DFT results

Formula; Case; Method; Remark; H − H(separated reactants) at 298 K [kJ/mol]
encounter complex for gas-phase conversion of IrCl3 and Zn(C2H5)2 into Ir(C2H5)Cl2 and Zn(C2H5)Cl by ligand exchange; triplet electronic state; PW6B95-D3(BJ)//ωB97X-D3(BJ); "not checked against measurements; a run didn't converge; strong spin-orbit coupling is left out"; -71.7